| Crystal | Case | Method | Remark | Thermochemical threshold energy at 0 K [eV] |
|---|---|---|---|---|
| ionizing collision of an electron with a free SiF₂ClI molecule producing SiF₂Cl + I⁺ + 2e | - | B2GP-PLYP-D3(BJ)//ωB97X-D3(BJ) | not checked against measurements | 13.53 |
| gas-phase dissociative electron attachment e⁻ + GaPhCl2 → GaCl2⁻ + Ph | - | r²SCAN-D4//ωB97X-D3(BJ) | not checked against measurements | 0.46 |
| gas-phase dissociative ionization e⁻ + Rh(chd) → Rh⁺ + chd + 2 e⁻ | chd: 1,3-cyclohexadiene | CCSD(T)//ωB97X-D3(BJ) | not checked against measurements; a large triples correction; an atom's spin-orbit lowering may be too small | 9.56 |
| the gas-phase dissociative ionization e⁻ + Bi(SiH3)3 → Bi(SiH3)2⁺ + SiH3 + 2 e⁻ | - | r²SCAN-D4//ωB97X-D3(BJ) | not checked against measurements | 9.73 |
| gas-phase dissociative ionization e⁻ + B(CH2Ph)Cl2 → B(CH2Ph)Cl + Cl⁺ + 2 e⁻ | - | B2GP-PLYP-D3(BJ)//ωB97X-D3(BJ) | not checked against measurements | 18.04 |
| gas-phase dissociative ionization e⁻ + GaCl(NMe2) → Ga(NMe2) + Cl⁺ + 2 e⁻ | - | r²SCAN-D4//ωB97X-D3(BJ) | not checked against measurements | 15.69 |
| gas-phase dissociative electron attachment e⁻ + Te(SiMe3)F → Te(SiMe3) + F⁻ | - | CCSD(T)//ωB97X-D3(BJ) | not checked against measurements | 0.10 |
| gas-phase fragmentation of CF₃CH₂OH into separated CF₃CH₂⁺ (isomerized) and OH⁻ ions by inelastic electron scattering | parent molecule: 2,2,2-trifluoroethanol | CCSD(T)//ωB97X-D3(BJ) | not checked against measurements | 11.27 |